crystal; functional; remark; distance to the closest Cu atom at the energetically most favorable site [Å]; had at the global-minimum site (zero at the clean surface's outermost atom) [Å]; Bader charge at the preferred adsorption site [e]; adatom spin moment magnitude (Hirshfeld) at the preferred adsorption site [μB]
a single Ta adatom on Cu(110) under 1.5% of biaxial compression; r2SCAN+rVV10; "the adatom is metastable, as it's lower once it enters or rearranges the surface; the adatom is partly embedded, or the surface buckles under it"; 2.47; 0.80; 0.91; 0.47